DFT results

Crystal; System; Method; Wiberg index of the scissile Si–N bond to the leaving group; net atomic charge of the silicon centre from intrinsic atomic orbitals [e]; q_IAO(leaving N) [e]
second transition state in the aqueous cleavage of the Si-N bond of Si(SiH3)2(NH2)-NHSiH3 (a cluster model of silicon-rich nitride) by H3PO4; "3 further explicit waters, etchant at 1 mol/L, associative path; at this point: H transfer"; ωB97M-V/SMD//B3LYP-D4; 0.69; 0.89; -1.04